PBE0-D3(BJ)//ωB97X-D3(BJ) gives the dissociative attachment process e + SiCl2BrI → I + SiCl2Br⁻ in the gas phase (remark: not checked against measurements) a reaction threshold energy from thermochemistry at 0 K of 0.14 eV.
PBE0-D3(BJ)//ωB97X-D3(BJ) predicts that the gas-phase dissociative electron attachment e⁻ + GaMe(OSiH3) → Ga(OSiH3)⁻ + CH3 (remark: not checked against measurements) has a reaction threshold energy from thermochemistry at 0 K of 0.77 eV.